Formula, Space group, Theory, Alloy formation enthalpy from the Fm3̄m parent compounds TiRu₂Si and TiOs₂Si [meV/atom]
OsRuSiTi, F4̄3m, MS-PBEl, -6.413
OsRu₃Si₂Ti₂, Pn3̄m, PBEsol, 0.642